{"formula": "AlCuCs2Cl6", "sg": "Fm-3m", "case": "keeping the Cs2CuAlBr6 lattice", "xc": "HSE03", "computed lowest direct bandgap [eV]": 2.516}
{"formula": "ordered W0.25Mo0.75Te2", "sg": "Pmm2", "xc": "GLLB-SC", "computed lowest direct bandgap [eV]": 1.201}
{"formula": "cubic perovskite caesium magnesium fluoride", "xc": "GW (G0W0@LDA)", "computed lowest direct bandgap [eV]": 10.64}
{"formula": "ordered Sn0.75Si0.25O2", "sg": "Cmmm", "xc": "PBE0@PBE", "computed lowest direct bandgap [eV]": 3.461}
{"formula": "ordered W0.5Mo0.5S1.5Se0.5", "sg": "Cm", "case": "+3% biaxial strain parallel to (100)", "xc": "HSE06@PBE", "computed lowest direct bandgap [eV]": 1.530}
{"formula": "Zr2LaNaO6", "sg": "P4/mmm", "case": "keeping the NaLaTi2O6 lattice", "xc": "HSE06", "computed lowest direct bandgap [eV]": 4.907}
{"formula": "Li6NBr3", "sg": "Fm-3m", "case": "under 8 GPa pressure", "xc": "PBE", "computed lowest direct bandgap [eV]": 2.611}
{"formula": "Sr2AlSbO6", "sg": "Fm-3m", "case": "+0.75% uniaxial strain along [110]", "xc": "HSE06@PBE", "computed lowest direct bandgap [eV]": 3.581}
{"formula": "ordered PbZr0.5Ti0.5O3", "sg": "P4mm", "case": "under 2.5 GPa pressure", "xc": "PBEsol", "computed lowest direct bandgap [eV]": 1.942}
{"formula": "zinc-blende gallium mononitride", "case": "+1.6% biaxial strain parallel to (001)", "xc": "PBEsol", "computed lowest direct bandgap [eV]": 1.538, "measured": "unstrained GaN (zincblende, F-43m): band gap 3.23 eV (298 K)"}
{"formula": "wurtzite SiGe", "sg": "P63mc", "xc": "RPBE", "computed lowest direct bandgap [eV]": 0.459}
{"formula": "GeBi2Te4", "sg": "R3m", "xc": "HSEsol", "computed lowest direct bandgap [eV]": 0.544, "measured": "GeBi2Te4 (R-3m): band gap 0.2 eV (0 K)"}
{"formula": "TiNF (titanium nitride fluoride)", "sg": "F-43m", "xc": "PBEsol", "computed lowest direct bandgap [eV]": 2.286}
{"formula": "AlInO3", "sg": "Imma", "case": "(010) plane strained biaxially by +2%, remaining dimensions unchanged", "xc": "PBE+D3(BJ)", "computed lowest direct bandgap [eV]": 1.457}
{"formula": "ordered In0.5Al0.5P0.5As0.5", "sg": "P3m1", "case": "-2.4% biaxial strain parallel to (0001)", "xc": "GW (G0W0@LDA)", "computed lowest direct bandgap [eV]": 0.809}
{"formula": "LiHP2O6", "sg": "R32", "xc": "HSE06@PBE", "computed lowest direct bandgap [eV]": 5.218}
{"formula": "ordered In0.5Ga0.5S", "sg": "P-6m2", "xc": "PBE+D4", "computed lowest direct bandgap [eV]": 0.931}
{"formula": "Ba3ZrTi2O9", "sg": "Amm2", "xc": "PBE0", "computed lowest direct bandgap [eV]": 4.516}
{"formula": "PbTiBa2O6", "sg": "P4/mmm", "xc": "vdW-DF-cx", "computed lowest direct bandgap [eV]": 0.880}
{"formula": "MoSSe", "case": "ultrathin sheet", "xc": "HSE06", "computed lowest direct bandgap [eV]": 2.237}
{"formula": "ordered In0.8Al0.2P0.2As0.8", "sg": "Cm", "case": "(010) plane strained biaxially by -3%, remaining dimensions unchanged", "xc": "HSE06@PBE", "computed lowest direct bandgap [eV]": 1.139}
{"formula": "Sr2BaCl6", "sg": "P-6", "case": "-1.5% biaxial strain parallel to (0001)", "xc": "r2SCAN", "computed lowest direct bandgap [eV]": 5.265}
{"formula": "GaBN2", "sg": "P3m1", "xc": "HSE06@PBE", "computed lowest direct bandgap [eV]": 2.171}
{"formula": "α-titanium nitride bromide", "case": "-0.75% biaxial strain parallel to (001)", "xc": "LDA", "computed lowest direct bandgap [eV]": 0.494}
{"formula": "YGe2SbTe5", "sg": "P3m1", "case": "+0.75% biaxial strain parallel to (0001)", "xc": "HSE06@PBE", "computed lowest direct bandgap [eV]": 0.803}
{"formula": "SnTiPb2O6", "sg": "Pmm2", "case": "-0.5% biaxial strain parallel to (001)", "xc": "LAK", "computed lowest direct bandgap [eV]": 2.663}
{"formula": "ordered Sn0.75Si0.25Se2", "sg": "P-3m1", "case": "(0001) plane strained biaxially by -2.25%, remaining dimensions unchanged", "xc": "LDA", "remark": "doubtful: the gap is so narrow that the bands may be crossed or inverted", "computed lowest direct bandgap [eV]": 0.487}
{"formula": "TlGaSeTe", "sg": "Fmmm", "case": "+1.6% uniaxial strain along [100], other dimensions held", "xc": "HSE06@PBE", "computed lowest direct bandgap [eV]": 0.701}
{"formula": "B1 magnesium monoxide", "xc": "r2SCAN", "computed lowest direct bandgap [eV]": 5.684, "measured": "band gap 7.8 eV (rock-salt, approximate)"}
{"formula": "Ga2SeS", "sg": "R3m", "xc": "PBE0@PBE", "computed lowest direct bandgap [eV]": 2.512}
{"formula": "GaSe", "case": "sheet", "xc": "HSE06@PBE", "computed lowest direct bandgap [eV]": 3.106}
{"formula": "Ga3InSc2N6", "sg": "Pm", "case": "-0.75% biaxial strain parallel to (010)", "xc": "PBEsol", "computed lowest direct bandgap [eV]": 0.979}